First-principles data

compound & symmetry & system & functional & remark & result \\
\hline
NbRuMo & P3m1 & - & DFT-r2SCAN & - & N(E) within ~0.2 eV of E_F 1.165 states/eV per atom; mean magnitude of the group velocity on the Fermi surface 3.932 10⁵ m/s \\
Nb4Ta2CN2 & C2 & +1% uniaxial strain along [001], other dimensions held & DFT-PBEsol & - & N(E) within ~0.2 eV of E_F 0.325 states/eV per atom; E_strained − E_unstrained 1.943 meV/atom; applied uniaxial stress (σ > 0 for tension) 4.523 GPa \\
HgRuPBi & R3m & - & DFT-PBE & - & N(E) within ~0.2 eV of E_F 0.605 states/eV per atom; mean magnitude of the group velocity on the Fermi surface 4.791 10⁵ m/s \\
ZrTiN2 & R-3m & - & DFT-PBE & - & N(E) within ~0.2 eV of E_F 0.406 states/eV per atom; mean magnitude of the group velocity on the Fermi surface 6.595 10⁵ m/s; relative energy E_rel (reference: P-6m2 structure) -86.28 meV/atom \\
CoPt2NiAl4 & Amm2 & +1.5% biaxial strain in the (001) plane & DFT-r2SCAN & - & N(E) within ~0.2 eV of E_F 0.465 states/eV per atom; E_strained − E_unstrained 5.526 meV/atom; mean in-plane normal stress in the tension-positive convention 4.211 GPa \\
Nb2SrC2 & P2/m & -1% biaxial strain in the (010) plane & DFT-r2SCAN & - & N(E) within ~0.2 eV of E_F 0.424 states/eV per atom; E_strained − E_unstrained 3.301 meV/atom; mean in-plane normal stress in the tension-positive convention -3.078 GPa \\
CuNiMn2Sb2 & R3m & - & WC & - & N(E) within ~0.2 eV of E_F 0.393 states/eV per atom; spin polarization ratio near the Fermi energy -4.44 %; largest local spin magnetic moment μ_spin 3.771 μB \\
CaCu5-type SrCu5 & P6/mmm & -2% biaxial strain in the (0001) plane & DFT (LDA) & doubtful & N(E) within ~0.2 eV of E_F 0.479 states/eV per atom; E_strained − E_unstrained 5.073 meV/atom \\
WNbSe4 & P-6m2 & +2.4% biaxial strain in the (0001) plane & GFN1-xTB (tight binding) & - & N(E) within ~0.2 eV of E_F 0.810 states/eV per atom; E_strained − E_unstrained 10.10 meV/atom; mean in-plane normal stress in the tension-positive convention 3.456 GPa \\
MoNbS3 & P21/m & - & PW91 & - & N(E) within ~0.2 eV of E_F 0.352 states/eV per atom \\
NiV2 & Fm-3m & - & DFT-PBE & - & N(E) within ~0.2 eV of E_F 1.933 states/eV per atom; mean magnitude of the group velocity on the Fermi surface 2.313 10⁵ m/s; elastic tensor component C11 183.7 GPa; elastic tensor component C12 143.5 GPa; elastic tensor component C44 -6.48 GPa \\
Ge3C & P3m1 & - & DFT (LDA) & - & N(E) within ~0.2 eV of E_F 0.156 states/eV per atom; mean magnitude of the group velocity on the Fermi surface 4.579 10⁵ m/s; shear modulus (VRH average) 61.02 GPa; Hill-averaged Young's modulus 153.0 GPa; elastic tensor component C11 168.9 GPa; elastic tensor component C12 64.35 GPa \\
titanium disulphide & P63mc & - & DFT-PBE & - & N(E) within ~0.2 eV of E_F 0.123 states/eV per atom \\
B1 columbium carbide & - & - & DFT (LDA) & - & N(E) within ~0.2 eV of E_F 0.362 states/eV per atom; mean magnitude of the group velocity on the Fermi surface 8.160 10⁵ m/s \\
Sn2Zr3Ca3C2 & P-4m2 & +1% biaxial strain in the (100) plane & PW91 & - & N(E) within ~0.2 eV of E_F 0.527 states/eV per atom \\
Hf2SSeTe2 & P3m1 & on the lattice of Mo2SSeTe2 & DFT-r2SCAN & - & N(E) within ~0.2 eV of E_F 0.786 states/eV per atom \\
cubic perovskite CaMoO3 & Pm-3m & at 3 GPa & PW91 & - & N(E) within ~0.2 eV of E_F 0.361 states/eV per atom \\
RhRu5 & P-6m2 & - & DFT-r2SCAN & - & N(E) within ~0.2 eV of E_F 0.842 states/eV per atom \\
FeCoPt2 & Fm-3m & - & DFT-r2SCAN & not the ground state & N(E) within ~0.2 eV of E_F 0.669 states/eV per atom; mean magnitude of the group velocity on the Fermi surface 4.292 10⁵ m/s; spin polarization ratio near the Fermi energy -63.19 %; largest local spin magnetic moment μ_spin 3.284 μB \\
NiAlLa2O6 & P4/mmm & +1% biaxial strain in the (001) plane & DFT-r2SCAN & doubtful & N(E) within ~0.2 eV of E_F 0.121 states/eV per atom; spin polarization ratio near the Fermi energy -4.68 %; largest local spin magnetic moment μ_spin 0.622 μB \\
AuPtSi2 & P21/m & - & SCAN & - & N(E) within ~0.2 eV of E_F 0.288 states/eV per atom \\
Al3Ga3Ni2Pt2 & Pm & +1.5% biaxial strain in the (001) plane & DFT-r2SCAN & - & N(E) within ~0.2 eV of E_F 0.211 states/eV per atom \\
ZrWS3Se & P3m1 & - & GFN1-xTB (tight binding) & doubtful: it relaxed to a cell whose proportions differ from the given one's by over 8% & N(E) within ~0.2 eV of E_F 0.415 states/eV per atom \\
Cu3Co3Sb2 & P4mm & on the lattice of Co3Au3Sb2 & DFT-PBEsol & - & N(E) within ~0.2 eV of E_F 1.052 states/eV per atom; spin polarization ratio near the Fermi energy -65.01 %; largest local spin magnetic moment μ_spin 1.744 μB \\